Crystal & Space group & Method & Calculated band gap [eV] \\
\hline
Ba2AuN & R-3m & HSE06 hybrid DFT & 1.10 \\